We ran transition-state theory on r²SCAN+rVV10 on H2O adsorbed on a full inhibitor layer of 2,2,6,6-tetramethyl-3,5-heptanedione (enol) (bound by Hthd + OH* → C11H19O2* + H2O; 1.4 per nm²) on amorphous SiO2 with 4.1 OH per nm² (1.45 nm² cell) (remark: this method missed its lab check on layers' densities and losses; one patch of a glass that a learned potential made; the reference surface relaxed to a lower form; the slab has a lower form) and found that its Arrhenius activation energy of molecular desorption (250 °C) is 0.39 eV, its log10 of the prefactor of molecular desorption in s⁻¹ (250 °C) is 15.4, its log10 of the rate constant of molecular desorption in s⁻¹ (150 °C) is 10.7, its log10 of the rate constant of molecular desorption in s⁻¹ (250 °C) is 11.6, its log10 of the rate constant of molecular desorption in s⁻¹ (350 °C) is 12.2 and its log10 of the rate constant of molecular desorption in s⁻¹ (450 °C) is 12.6.